DFT results

Formula; Space group; Case; Functional; Remark; Defect formation energy [eV]
rhombohedral Cd6HgS6Se; R3m, rhombohedral; neutral S vacancy (VS) (site 2 of 6), 42-atom simulation cell, with respect to the elemental phases; DFT-PBEsol; -; 2.72
triclinic BaBiSe3; P-1, triclinic; neutral Se on the Bi site (SeBi), 30-atom simulation cell, with respect to the elemental phases; DFT-HSE06; doubtful: it includes the strain energy of another functional's geometry; 2.06
orthorhombic SnAl2O4; Ama2, orthorhombic; neutral Cu interstitial (Cu_i), 42-atom simulation cell, with respect to the elemental phases; DFT-HSE06; -; 3.02
rhombohedral MgFeCo3O8; R-3m, rhombohedral; neutral O vacancy (VO) (3-fold site), 26-atom simulation cell, with respect to the elemental phases; DFT-PBEsol; -; 2.50
monoclinic Hf3TiC2N2; C2/m, monoclinic; neutral Hf vacancy (VHf) (site 4 of 4), 48-atom simulation cell, with respect to the elemental phases; r2SCAN+SOC; doubtful: it includes the strain energy of another functional's geometry; 1.82
monoclinic CdHg2Zn3Te6; Cm, monoclinic; neutral Cd on the Hg site (CdHg) (site 2 of 2), 36-atom simulation cell, with respect to the elemental phases; DFT-r2SCAN; -; -0.74
monoclinic La4As2SbBi; P2/m, monoclinic; neutral La vacancy (VLa) (next to 3 As, 2 Bi and 1 Sb), 32-atom simulation cell, with respect to the elemental phases; DFT-r2SCAN; -; 6.08
orthorhombic Pb3SnS2Se2; Pmm2, orthorhombic; neutral Pb vacancy (VPb) (site 2 of 3), 32-atom simulation cell, with respect to the elemental phases; GAM; doubtful: it includes the strain energy of another functional's geometry; 1.40
orthorhombic Rh5GaS8; F222, orthorhombic; neutral H interstitial (H_i), 28-atom simulation cell, with respect to the elemental phases; DFT-PBEsol; -; -0.35
rhombohedral Zn5Se3Te2; R3m, rhombohedral; neutral Se on the Te site (SeTe) (site 1 of 2), 40-atom simulation cell, with respect to the elemental phases; DFT-HSE06; doubtful: it includes the strain energy of another functional's geometry; -0.64
trigonal Hf2Nb4CN5; P3m1, trigonal; neutral Hf vacancy (VHf) (next to 3 C and 3 N), 48-atom simulation cell, with respect to the elemental phases; DFT-HSE06; doubtful: it includes the strain energy of another functional's geometry; 4.45
monoclinic Pt3Cu2Al10; C2/m, monoclinic; neutral Pt on the Al site (PtAl) (site 1 of 5), 45-atom simulation cell, with respect to the elemental phases; DFT-r2SCAN; -; 1.09
monoclinic Cd2Sn3ZnO6; Cm, monoclinic; neutral O vacancy (VO) (next to 1 Cd, 2 Sn and 1 Zn), 24-atom simulation cell, with respect to the elemental phases; r2SCAN+D3(BJ); -; 3.60
tetragonal ScZrBi; I4/mmm, tetragonal; neutral Bi vacancy (VBi), 30-atom simulation cell, with respect to the elemental phases; DFT-r2SCAN; -; 3.98
Al3B2P3As2; R3m; neutral Al vacancy (next to 4 P), 70-atom cell, from the pure elements; DFT-PBEsol; doubtful; 2.73
tetragonal In3GaP4; I-42m, tetragonal; neutral Ga on the In site (GaIn) (site 1 of 2), 32-atom simulation cell, with respect to the elemental phases; r2SCAN+SOC; doubtful: it includes the strain energy of another functional's geometry; -0.03
SnSSe; P63mc; neutral Se vacancy, 24-atom cell, from the pure elements; r2SCAN+D3(BJ); -; 1.69
rhombohedral GeSb2Se4; R3m, rhombohedral; neutral native Sb interstitial (Sb_i), 28-atom simulation cell, with respect to the elemental phases; vdW-DF-C09; doubtful: it includes the strain energy of another functional's geometry; 2.68
monoclinic Sc3InAl2N6; C2/m, monoclinic; neutral In on the Sc site (InSc) (site 2 of 2), 36-atom simulation cell, with respect to the elemental phases; r2SCAN+rVV10; doubtful: it includes the strain energy of another functional's geometry; 4.80
monoclinic CuSnSbSe3; P21/m, monoclinic; neutral Sb on the Se site (SbSe) (next to 3 Cu), 24-atom simulation cell, with respect to the elemental phases; r2SCAN+SOC; doubtful: it includes the strain energy of another functional's geometry; 1.30
tetragonal Ti12AgIn3; P4/mmm, tetragonal; neutral In vacancy (VIn) (site 1 of 2), 32-atom simulation cell, with respect to the elemental phases; DFT-PBEsol; -; 3.56
Nb3Ru; Fm-3m; neutral C interstitial, 32-atom cell, from the pure elements; DFT-PBEsol; -; 0.66
tetragonal UAuSb2; P4/nmm, tetragonal; neutral U vacancy (VU), 32-atom simulation cell, with respect to the elemental phases; rVV10; doubtful: it includes the strain energy of another functional's geometry; 1.51
orthorhombic Cd4Hg2S3Se3; Pmm2, orthorhombic; neutral native Hg interstitial (Hg_i), 24-atom simulation cell, with respect to the elemental phases; DFT-r2SCAN; -; 1.90
monoclinic MgMnBi2S4Br2; C2/m, monoclinic; neutral Br vacancy (VBr), 30-atom simulation cell, with respect to the elemental phases; DFT-HSE06; "not the ground state; doubtful: it includes the strain energy of another functional's geometry"; 3.27
SrPtH4; Immm; neutral Pt vacancy, 36-atom cell, from the pure elements; AM05; doubtful: it includes the strain energy of another functional's geometry; 3.13
Hf2Cu3Ga; Fmmm; neutral Hf vacancy (next to 8 Cu, 4 Ga and 2 Hf), 36-atom cell, from the pure elements; PET-OMat-S (machine-learned potential); -; 2.07
In2Al2AsSb3; Cm; neutral As-on-Al antisite (site 2 of 4), 48-atom cell, from the pure elements; DFT-PBEsol; doubtful: it relaxed to a cell whose proportions differ from the given one's by over 8%; 1.40
Sn5S4Se6; P3m1; neutral Se vacancy (site 2 of 6), 45-atom cell, from the pure elements; r2SCAN+D3(BJ); -; 1.58
rhombohedral Cd4Hg3S6Se; R3m, rhombohedral; neutral S vacancy (VS) (site 1 of 6), 42-atom simulation cell, with respect to the elemental phases; r2SCAN+D3(BJ); -; 3.16
SrAs2S4; P1; neutral S vacancy (site 3 of 4), 35-atom cell, from the pure elements; MACE-MPA-0 (machine-learned potential); -; 0.70
cubic YMnCo4; F-43m, cubic; neutral Co on the Y site (CoY), 24-atom simulation cell, with respect to the elemental phases; DFT-PBEsol; -; 1.79